DFT results

Task: estimate the DFT-PBEsol result for a sheet of SnSe.
Answer: VBM depth below vacuum 4.13 eV

Task: estimate the PBE+D3(BJ) result for rhombohedral GaBiSe2Te in R3m.
Answer: length of lattice vector a 3.977 Å, c lattice constant 28.50 Å, mass per unit volume 7.201 g/cm^3 and average nearest-neighbor distance ⟨dNN⟩ 2.796 Å